First-principles data

free pair of neutral neon and scandium atoms, ΔE = E_pair − ΣE_atom, lowest electronic state identified by scalar-relativistic r2SCAN (remark: not checked against measurements) => interaction potential at an internuclear distance of 1.5 Å 5.520 eV, interaction potential at an internuclear distance of 1.6 Å 3.498 eV, interaction potential at an internuclear distance of 1.8 Å 1.460 eV, interaction potential at an internuclear distance of 2 Å 0.702 eV, interaction potential at an internuclear distance of 2.2 Å 0.410 eV, interaction potential at an internuclear distance of 2.4 Å 0.250 eV